According to r2SCAN+rVV10, Ba2Bi2O2Te3 in C2/m, no. 12 has a computed slope of the minimum direct gap vs. ln(V/V0) of 0.39 eV and a K of 35.7 GPa.

At the r2SCAN+rVV10 level, Ca3GaSb3 in Pnma, no. 62 shows a principal component of the electric field gradient at the gallium site of -0.90 ×10²¹ V/m², a Ga quadrupolar asymmetry parameter ηQ of 0.81, a magnitude of CQ(Ga) of 3.74 MHz and a highest zero-field quadrupole resonance frequency of the Ga nuclei of 2.06 MHz.